Calculated properties

crystal, space group, system, functional, remark, result, observed
kesterite Ag2ZnSiSe4, -, -, r²SCANh, -, net magnetization 0.0 Bohr magnetons per atom, -
CrTiVTe4, Cm, temperature: 300, HSE06, "without scattering by spins, k-mesh untested", lattice thermal conductivity along the most conductive direction at room temperature from the Boltzmann transport equation with HSE06 2.18 W/m·K; HSE06-BTE average κ_lat at room temperature with no isotope scattering 1.78 W/m·K; κph(300 K) along a from HSE06 Boltzmann transport calculations 1.46 W/m·K; HSE06 phonon thermal conductivity in the b direction at room temperature from Boltzmann transport theory 2.18 W/m·K; HSE06 κph(300 K) along the crystallographic c axis from the Peierls–Boltzmann equation 1.41 W/m·K, -
CuGeAsS, R3m, -, r²SCAN, -, "EPC constant λ at a p-type doping level of 0.1 holes/atom (r2SCAN) 0.16; r2SCAN logarithmically averaged phonon energy ħω_log at a doping of 0.1 holes per atom 14.8 meV; r2SCAN-based critical temperature for superconductivity in anisotropic theory under p-type doping of 0.1 holes per atom 0.0 K; SC transition temperature (r2SCAN, hole-doped, 0.1 h⁺/atom) 0.0 K", -
Ba2Mn2Sb2O, P63/mmc, -, "Meep, on r²SCAN+rVV10 with the gap of HSE06", -, 365 nm extinction ratio as a wire-grid polarizer 23.4 dB; transmittance of the wire-grid polariser at a wavelength of 365 nm 67 %, -
NdCu4Hg, F-43m, "gap: HSE06, wavelength: 365, period: 100, width: 30, height: 150", "Meep, on PBEsol", -, 365 nm extinction ratio as a wire-grid polarizer 23.5 dB; transmittance of the wire-grid polariser at a wavelength of 365 nm 65 %, -
Ta3W4, I4/mmm, (107)-oriented surface, r²SCAN, -, vacuum work function 4.8 eV, -
YBiSe3, R3m, (11-20) surface, r²SCAN, -, surface energy σ 0.6 J m⁻², -
CrVO4-type InPO4, -, -, B3LYP, -, calculated VBM–CBM gap 4.5 eV, band gap 4.5 eV (orthorhombic)
Cs2ReCl6, Fm-3m, -, r²SCAN+rVV10, -, bulk modulus K 16 GPa, -
Bi6SeO12, R-3, -, Boltzmann equation in r²SCAN, -, "off-diagonal fraction κOD/κL at room temperature (BTE, r2SCAN) 26.19 %; κph anisotropy (most conductive over least conductive direction) at room temperature in r2SCAN 1.69; lowest directional κL at room temperature (r2SCAN) 1.37 W/m·K; mean relative phonon linewidth at room temperature (r2SCAN) 4.7 %; κl,avg (300 K, phonon BTE, r2SCAN) 1.68 W/m·K", -
AgZn2GaS4, I-42m, -, Boltzmann equation in the hybrid HSE06, -, "proportion of lattice thermal conductivity due to interband phonon tunnelling at room temperature (Boltzmann transport, HSE06) 1.87 %; κph anisotropy ratio (max/min, 300 K, HSE06-BTE) 1.11; lattice thermal conductivity along the least conductive direction at room temperature (BTE, HSE06) 5.31 W/m·K; avg. phonon linewidth/frequency (300 K, BTE, HSE06) 1.75 %; HSE06 lattice thermal conductivity κ_lat at room temperature, averaged over x, y and z 5.69 W/m·K", -
Na2ZnIn3, Cm, -, "r²SCAN, from the optical spectrum", -, Drude plasma frequency 4.45 eV, -
Nd3Co2B2N3, I4/mmm, -, r²SCAN, -, bulk modulus K 179 GPa, -
Sc5W2C7, Cmmm, -, r²SCAN, -, mass density 6.40 g/cm^3; energy relative to competing phases -48 meV/atom; crystal binding energy relative to isolated atoms 6.96 eV atom⁻¹; total density of states (TDOS) at EF 0.20 per eV per atom, -
LiIn5O8, F-43m, (100)-oriented surface, r²SCAN, -, surface energy σ 0.9 J m⁻², -
SrRh3As2, Imma, -, r²SCAN, -, ΔEf -0.7 eV atom⁻¹, -